First-principles data

Fe6 Ir3 Rh1 (P2₁/m) by hybrid DFT (HSE06) => theoretical energy gap 0.00 eV